crystal & space group & case & functional & shortest hydrogen-rhodium distance [Å] \\
\hline
Rh & Fm$\bar{3}$m & pair of substitutional titanium (replacing rhodium) and interstitial hydrogen atoms, 108-site cell, d$_{pair}$ = 4.27 Å, 1 host neighbor in common, CN(H–Rh) = 6 & DFT (r2SCAN) & 1.94 \\